Computed values

| compound | space group | method | remark | E_f [eV per atom] |
|---|---|---|---|---|
| Ba₄Bi₃LiO₁₂ | Im-3m, no. 229 | WC | doubtful: it includes the strain energy of another functional's geometry | -1.86 |